DFT results

Q: What does r2SCAN give for Cs2WO4 (R3m)?
A: The density is 4.07 g/cm³, the energy above competing phases is 77 meV/atom and the cohesive energy is 5.26 eV/atom.

Q: What does rev-vdW-DF2 give for AlBr4Li (Cmcm, no. 63)?
A: The energy above competing phases is 20 meV/atom.

Q: What does r2SCAN give for HSeTl (I4/m, no. 87)?
A: The density-of-states mass of the electrons is 0.48 mₑ, the electron mass in the lightest direction is 0.27 mₑ, the electron mass in the heaviest direction is 0.34 mₑ, the electrons' distance to the next band at their edge is 0.00 eV, the density-of-states mass of the holes is 0.36 mₑ and the hole mass in the lightest direction is 0.21 mₑ.

Task: estimate the r2SCAN+rVV10 result for leucite (AlKO6Si2) (I4_1/a, no. 88).
Answer: net magnetic moment 0.00 μB per atom

Q: What does HSE06 give for CsNbS2 (P63/mmc)?
A: The calculated least direct gap is 1.30 eV.

Task: estimate the r2SCAN result for MgCd2MoO6 (R3).
Answer: calculated band gap 2.21 eV

Q: What does PBEsol give for CaPbTl2 (P4/mmm, no. 123) (wavelength: 633, thickness: 10)?
A: The least plasma energy over polarisations is 7.32 eV, the reflectance at 633 nm is 81 %, the plasmonic quality −ε1/ε2 at 633 nm is 1.56, the lightness L* is 92, the redness a* is -1 and the yellowness b* is 4.

Q: What does r2SCAN give for B2O12W3 (P1, no. 1)?
A: The volume is 14.6 Å³ per atom.

Q: What does HSE06 give for Hg3W7As2S12 (P-6)?
A: The formation energy is -0.66 eV per atom.

Task: estimate the r2SCAN+rVV10 result for TlPt2Se3 (P-3m1).
Answer: density 10.00 g/cm³, energy above competing phases -64 meV/atom and cohesive energy 4.28 eV/atom

Q: What does r2SCAN give for B2LaRh2 (I4/mmm, no. 139)?
A: The volume is 15.3 Å³ per atom.

Task: estimate the r2SCAN+rVV10 result for Ta2Te6Ti (P-31m, no. 162).
Answer: highest plasma frequency of any direction 4.29 eV and mean plasma frequency within the layers 4.29 eV

Q: What does r2SCAN give for NSe2Zr2 (R-3m, no. 166)?
A: The formation energy is -1.58 eV per atom.

Task: estimate the r2SCAN result for AsRuTi6 (Pm-3, no. 200).
Answer: volume 15.7 Å³ per atom

Q: What does GW (G₀W₀@r2SCAN) give for F2GeS (I-4m2, no. 119) (start: r²SCAN)?
A: The calculated band gap is 2.79 eV.

Q: What does PBEsol give for B2 YbZn (Pm-3m)?
A: The mean linear thermal expansion at 300 K in the full quasi-harmonic approximation by PBEsol is 18.1 10⁻⁶/K, the share of the other modes' expansion at 300 K that stiffening modes cancel, by PBEsol is 1 % and the absolute value of the change of pressure for each kelvin at fixed volume and 300 K by PBEsol is 2.47 MPa/K.